Simulation summary

We ran r2SCAN+rVV10 on a short-circuited Mo(110)/wurtzite Al$_{0.67}$Sc$_{0.33}$N(0001)/Mo(110) capacitor (8 cation planes thick, ordered alloy with zigzag chains of the rarer cation, bcc Mo strained to fit the film, abrupt single-domain model, with 1/3 H added for each outermost cation at its top interface, at the bottom electrode) (remark: this method missed its lab check; includes any change in the interface's bonding) and found that its Δφ$_{Bn}$ on switching P from pointing toward the electrode to pointing away from it is -0.32 eV and its effective screening length of the electrodes is -0.013 angstrom.
We ran PBEsol with a finer k-mesh on r2SCAN+rVV10 geometries on a shorted capacitor of polar (Pca21) Hf0.5Zr0.5O2 (001) between Ti-ended TiN(111) electrodes (8 cation planes thick, ordered alloy, rock-salt TiN strained to fit the film, abrupt single-domain model, polarization counted from cubic fluorite, with 1/2 O removed for each outermost cation at its top interface, at the top electrode) (remark: the same calculation in r2SCAN+rVV10 missed its lab check; includes any change in the interface's bonding) and found that its Δφ$_{Bn}$ on switching P from pointing toward the electrode to pointing away from it is 0.59 eV.
We ran LDA on r2SCAN+rVV10 geometries on a shorted capacitor of polar (Pca21) HfO2 (001) between Ti-ended TiN(111) electrodes (8 cation planes thick, rock-salt TiN strained to fit the film, abrupt single-domain model, polarization counted from cubic fluorite, with 1 O removed for each outermost cation at its top interface, at the bottom electrode) (remark: the same calculation in r2SCAN+rVV10 missed its lab check; electrons in the film probably pin an interface's barrier; includes any change in the interface's bonding) and found that its Δφ$_{Bn}$ on switching P from pointing toward the electrode to pointing away from it is -0.25 eV.
When the Mo/o-Hf$_{0.5}$Zr$_{0.5}$O$_2$/Mo stack in short circuit ((001)-oriented Pca2_1 film, (110)-oriented metal) (8 cation planes thick, ordered alloy, bcc Mo strained to fit the film, single domain, polarization counted from cubic fluorite, with Sn in place of all the outermost cations at its top interface, at the top electrode) is calculated with r2SCAN+rVV10 (remark: this method missed its lab check; an interface reacted; includes any change in the interface's bonding), the Δφ$_{Bn}$ on switching P from pointing toward the electrode to pointing away from it is 0.70 eV and the effective screening length of the electrodes is 0.063 angstrom.
When a short-circuited Pt(111)/wurtzite AlN(0001)/Pt(111) capacitor (8 cation planes thick, fcc Pt strained to fit the film, single domain, with 1/3 F added for each outermost cation at its top interface, at the bottom electrode) is calculated with PBEsol with a finer k-mesh on r2SCAN+rVV10 geometries (remark: the same calculation in r2SCAN+rVV10 missed its lab check; an electrode reconstructed; an interface reacted; includes any change in the interface's bonding), the Δφ$_{Bn}$ on switching P from pointing toward the electrode to pointing away from it is -0.09 eV.